Computed values

At the HSE level, the (100) surface plane of CoCdOS (P4/nmm, tetragonal) (slab thickness = 11.2 Å) (remark: doubtful: the run may have ended in a false, metastable or unconverged electronic or spin state) shows a net magnetic moment μ of 0.5 μB per atom.

According to LDA, Cu₃Pt₂Ir₂ (P1̄, triclinic) has a mean density of states in a window of roughly ±0.4 eV centred on EF of 0.903 states/eV per atom.

At the PET-OMAD-S (machine-learned potential) level, AlScGe (C2/m, monoclinic) shows an enthalpy of formation of -0.6 eV/atom.

According to vdW-DF-cx, the (100) surface of Ca2MgNi2 (Immm) (12.4 Å film) has a workfunction of 3.2 eV.